First-principles data

crystal & symmetry & method & result \\
\hline
C14H10Br2CuN4 & P21/c & r2SCAN+rVV10 & number of 1s electrons per hydrogen atom in filled states 0.6; centroid of the occupied H 1s PDOS (E_VBM = 0) -6.49 eV; number of 4p electrons per bromine atom in filled states 5.6; centroid of the occupied Br 4p PDOS (E_VBM = 0) -1.54 eV \\
Nd3Si2O8Cl & C2/c & r2SCAN meta-GGA & number of 5d electrons per neodymium atom in filled states 1.1; centroid of the occupied Nd 5d PDOS (E_VBM = 0) -2.43 eV; number of 3p electrons per silicon atom in filled states 0.8; centroid of the occupied Si 3p PDOS (E_VBM = 0) -3.57 eV; number of 2p electrons per oxygen atom in filled states 5.0; centroid of the occupied O 2p PDOS (E_VBM = 0) -1.95 eV \\
LaPd4Sb2 & P42/mnm & r2SCAN meta-GGA & number of 5s electrons per antimony atom in filled states 1.5; centroid of the occupied Sb 5s PDOS (EF = 0) -10.04 eV; number of 5p electrons per antimony atom in filled states 3.4; centroid of the occupied Sb 5p PDOS (EF = 0) -3.57 eV \\
C3H16N6O2S3 & C2/c & r2SCAN+rVV10 & number of 2p electrons per nitrogen atom in filled states 4.0; centroid of the occupied N 2p PDOS (E_VBM = 0) -5.86 eV; number of 3p electrons per sulfur atom in filled states 4.5; centroid of the occupied S 3p PDOS (E_VBM = 0) -1.29 eV \\